compound	system	functional	remark	result
V_Ge center in the near-interface region of SiO$_2$-on-Si$_{0.75}$Ge$_{0.25}$(110) with Si$_{0.75}$Ge$_{0.25}$ strained in plane to Si	6.5 Å into Si$_{0.75}$Ge$_{0.25}$ from interface no. 2, site having 1 Ge and 3 Si atoms as bonding partners	HISS	one site in one model; includes a wider rearrangement of the stack; the same calculation in HSE06 missed its lab check	E$_t$ − E$_v$ (0/-1), Si$_{0.75}$Ge$_{0.25}$ 0.70 eV; E$_t$ − E$_v$ (-1/-2), Si$_{0.75}$Ge$_{0.25}$ 1.12 eV
a Si vacancy near the interface of pseudomorphic Si on Si0.75Ge0.25(001)	2.0 Å into the Si from interface 1, at a site bonded to 4 Si	HSE	one site in one model; one charge is only metastable; a nearby site is lower; a lower state of another sort isn't counted; this method missed its lab check	E$_t$ − E$_v$ (+2/+1), Si$_{0.75}$Ge$_{0.25}$ -0.20 eV; CTL (+2/+1) depth below the Si$_{0.75}$Ge$_{0.25}$ CBM 1.21 eV; thermodynamic charge-state transition energy (+2/+1) from the top of the silicon valence band -0.04 eV; E$_C$ − E$_t$ (+2/+1, Si) 1.02 eV; E$_t$ − E$_v$ (+1/0), Si$_{0.75}$Ge$_{0.25}$ -0.07 eV; CTL (+1/0) depth below the Si$_{0.75}$Ge$_{0.25}$ CBM 1.08 eV